First-principles data

intermetallic ZrWMo (Imma), +0.5% biaxial strain in the (001) plane / LDA (VWN) / electronic density of states near the Fermi level (within about 0.2 eV) 0.511 states/eV per atom
cobalt aluminide (Pmm2), started as Pm / PBEsol / electronic density of states near the Fermi level (within about 0.2 eV) 0.796 states/eV per atom / spin polarisation near the Fermi level -42.51 % / maximum site-projected spin moment 1.270 Bohr magnetons
hafnium niobium carbide Hf$_{3}$Nb$_{3}$C$_{4}$ (P3m1) / LDA / electronic density of states near the Fermi level (within about 0.2 eV) 0.630 states/eV per atom
intermetallic Au$_{3}$Ag$_{2}$Cu$_{2}$In$_{2}$ (P3m1) / revPBE / electronic density of states near the Fermi level (within about 0.2 eV) 0.272 states/eV per atom